Task: estimate the r²SCAN with HSE06 band edges result for Mg replacing Cu in ordered CuGaTe₀.₅S₁.₅ in C2, no. 5 (under the most favorable growth conditions for the defect) (remark: further charges may be stable).
Answer: formation energy for E_F in the middle of the band gap 0.66 eV